Calculated properties

Calculations on the C-S pair (C_Si–S_Si) in diamond cubic silicon (charge 0, atom: S with 3 Si at 2.30 to 2.31 Å, part of the defect) with r2SCAN ΔSCF (remark: such values missed their lab check, which had only other elements; one k-point can split like atoms by about 0.3 eV; less sure, as charge may have moved towards the hole) yield a S 2p core-level shift with respect to S_Si in the 0 charge state of 0.15 eV and a core-hole screening contribution to the S 2p binding-energy shift with respect to substitutional S_Si with charge 0 of 0.38 eV.